Computed values

When InCrF$_{6}$ [R-3] is calculated with r2SCAN+U, the F 2p electron count per atom (filled states) is 5.6 and the mean energy of the filled fluorine 2p states measured from the valence band edge is -3.51 eV.

We ran r2SCAN+U on FeScF$_{6}$ [R-3] and found that its Fe 3d electron count per atom (filled states) is 5.5, its mean energy of the filled iron 3d states measured from the valence band edge is -4.73 eV, its Sc 3d electron count per atom (filled states) is 1.0, its mean energy of the filled scandium 3d states measured from the valence band edge is -2.40 eV, its F 2p electron count per atom (filled states) is 5.6 and its mean energy of the filled fluorine 2p states measured from the valence band edge is -1.75 eV.

When PdV4Se8 [F-43m] is calculated with r2SCAN meta-GGA, the Pd 4d electron count per atom (filled states) is 9.0, the E$_{F}$-referenced center of mass of the occupied Pd 4d partial DOS is -2.73 eV, the V 3d electron count per atom (filled states) is 3.7, the E$_{F}$-referenced center of mass of the occupied V 3d partial DOS is -2.14 eV, the Se 4p electron count per atom (filled states) is 4.5 and the E$_{F}$-referenced center of mass of the occupied Se 4p partial DOS is -3.29 eV.

We ran r2SCAN meta-GGA on V$_{2}$Ga$_{3}$Al$_{4}$ [C2/m] and found that its V 3d electron count per atom (filled states) is 4.1, its E$_{F}$-referenced center of mass of the occupied V 3d partial DOS is -1.55 eV, its Ga 4s electron count per atom (filled states) is 1.1, its E$_{F}$-referenced center of mass of the occupied Ga 4s partial DOS is -6.69 eV, its Ga 4p electron count per atom (filled states) is 2.2 and its E$_{F}$-referenced center of mass of the occupied Ga 4p partial DOS is -4.35 eV.